Calculated properties

When a Na vacancy in Na$_2$Li(NH$_2$)$_3$ (P4$_2$/m) (site 2a at 0 0 0, in equilibrium with the phases into which the crystal would decompose) is calculated with r2SCAN with HSE06 band edges (remark: further charges may be stable), the formation energy with Fermi level in mid gap is 1.32 eV. When a Ti vacancy in Cu$_2$TiSe$_3$ (C2/m) is calculated with r2SCAN with HSE06 band edges (remark: further charges may be stable), the transition level above valence band (0/-1) is 0.03 eV, the transition level below conduction band (0/-1) is 0.81 eV, the transition level above valence band (-1/-2) is 0.10 eV and the transition level below conduction band (-1/-2) is 0.74 eV. When a tetragonal Ta(001) slab (P4$_2$/mnm) (outermost layer a half-occupied layer of Ta, subsurface 11 Ta) is calculated with r²SCAN, the outer atoms move out from slab middle (Ta) is -0.13 Å. We ran r2SCAN with HSE06 band edges on Au replacing Ti in rutile (TiO$_2$) (in the growth that favours it most) (remark: further charges may be stable) and found that its formation energy with Fermi level at valence band top (charge +1) is 1.68 eV, its formation energy with Fermi level at valence band top (charge 0) is 3.35 eV, its formation energy with Fermi level at valence band top (charge -1) is 4.99 eV, its formation energy with Fermi level at valence band top (charge -2) is 7.20 eV and its formation energy with Fermi level at valence band top (charge -3) is 9.64 eV.